Computed values

[DFT (r2SCAN)] SnGe (P63mc), (10-10) surface, 11.2 Å film, hydrogen-capped: z_max − z_min of the non-H nuclei in the slab = 8.637 Å, minimum interatomic distance excluding H atoms = 2.632 Å
[DFT-LDA] NiPdSi2 (100) surface (P2_1), 9.0 Å film: computed energy gap = 0.00 eV
[PET-OMat-S (machine-learned potential)] NiRu3Si8 (Pm-3m): B0 = 161 GPa
[DFT (PBE)] NbRu2Ta (110) surface (P4/mmm), 4.3 Å film: avg. NN distance rNN = 2.617 Å, slab thickness between the outermost nuclei = 2.143 Å, min. internuclear distance = 2.607 Å